{"compound": "Os1 Si1", "space_group": "No. 221", "system": "stoichiometric composition", "method": "PBEsol + transition-state theory with r2SCAN vibrations", "remark": "the same calculation in r2SCAN missed its lab check on diffusion in compounds; a lower path may exist", "diffusion activation energy Q of Si for net transport, not tracer diffusion, at 300 °C [eV]": 3.31, "log₁₀(D / cm² s⁻¹) for net Si transport at 100 °C (non-tracer)": -45.6, "log₁₀(D / cm² s⁻¹) for net Si transport at 300 °C (non-tracer)": -30.0, "log₁₀(D / cm² s⁻¹) for net Si transport at 400 °C (non-tracer)": -25.7}
{"compound": "bond scission of adsorbed CCCHCCHO that gives CCCHCCO* and H* on copper (111)", "method": "rev-vdW-DF2", "C–H distance in the transition state, breaking bond [Å]": 1.71, "rigid-slab imaginary frequency at the first-order saddle point, given as a positive number [cm^-1]": 682, "q_Bader(ads) at the TS [e]": -1.14, "ΔZPE‡ (forward) [eV]": -0.19}
{"compound": "elementary step *HCHO → *CH2 + *O on tetragonal-phase MoSi2(110) with mixed Mo/Si termination", "method": "harmonic transition-state theory on optB88-vdW//rev-vdW-DF2", "remark": "the same calculation in rev-vdW-DF2 missed its lab check on barriers", "log₁₀ of the forward rate constant kf (s⁻¹) at 200 °C": 5.8, "log₁₀ of the forward rate constant kf (s⁻¹) at 300 °C": 7.2, "log₁₀ of the forward rate constant kf (s⁻¹) at 400 °C": 8.2, "lg(k_rev/s⁻¹) at 300 °C, site-normalised, unit coverages": -1.3, "base-10 logarithm of the reactive sticking coefficient at 300 °C": 0.0}
{"compound": "the gas-phase dissociative ionization e⁻ + VCl2 → VCl⁺ + Cl + 2 e⁻", "method": "r2SCAN-D4//ωB97X-D3(BJ)", "remark": "not checked against measurements", "reaction threshold energy from thermochemistry at 0 K [eV]": 12.32}